We ran transition-state theory on optB88-vdW//r²SCAN+rVV10 on the reaction AlMe2(OiPr) → AlMe(OiPr)* + Me* (AlMe2(OiPr) = isopropoxodimethylaluminium) at a full inhibitor layer of butanethiol (bound by BuSH → C4H9S* + ½ H2; 6.1 per nm²) on W (110), bare (1.48 nm² surface unit cell, gas-phase pressure of 10 Pa) (remark: not checked against measurements; a higher saddle may lie on the way; from a constrained structure, not a true saddle; the inhibitors move aside, over an unknown barrier; with estimated vibrations) and found that its log10 of the forward rate constant from the adsorbed state (s⁻¹) at 250 °C is -24.6. When the reaction Ru(tmm)(CO)3 → Ru(tmm)(CO)2* + CO* (Ru(tmm)(CO)3 = tricarbonyl(trimethylenemethane)ruthenium) on bare Cu(110) (1.08 nm² cell, gas at 10 Pa) is calculated with transition-state theory on r²SCAN+rVV10 (remark: this method missed its lab check on sticking probabilities; a higher saddle may lie on the way; the adsorbed molecule has a nearly broken bond; the product can fall back, so it assumes a further step that takes 1 s; with estimated vibrations), the log10 of the net rate per site in s⁻¹ at 150 °C, for this reaction in the absence of competing ones is -5.3, the log10 of the net rate per site in s⁻¹ at 250 °C, for this reaction in the absence of competing ones is -4.1, the log10 of the net rate per site in s⁻¹ at 350 °C, for this reaction in the absence of competing ones is -3.3 and the log10 of the net rate per site in s⁻¹ at 450 °C, for this reaction in the absence of competing ones is -2.7.